Simulation summary

compound  symmetry  case  functional  E_form [eV]
NpPt3  #194  neutral neptunium vacancy defect (Vac_Np) (site 1 of 2), 32-site supercell, μ_Np at the Np-rich limit  PBEsol  3.8